DFT results

1. MgZnSe₂ (P4̄m2), Zn-site Ir, an ordered alloy: DD-RSH-CAM zero phonon line (electron capture at charge +1) 2.65 eV, relaxation energy (electron capture at charge +1) 0.54 eV, mean phonon energy (electron capture at charge +1) 26 meV, lower bound on the Huang Rhys factor (electron capture at charge +1) 20.7, classical barrier to nonradiative capture (electron capture at charge +1) 2.06 eV, emission peak if radiative (electron capture at charge +1) 2.11 eV
2. orthorhombic YF₃, Y-site Ca: HSE06 (remark: a lower state may be missing; not checked against measurements) zero phonon line (electron capture at charge 0) 9.18 eV, relaxation energy (electron capture at charge 0) 3.01 eV, mean phonon energy (electron capture at charge 0) 58 meV, lower bound on the Huang Rhys factor (electron capture at charge 0) 52.1, classical barrier to nonradiative capture (electron capture at charge 0) 3.16 eV, emission peak if radiative (electron capture at charge 0) 6.17 eV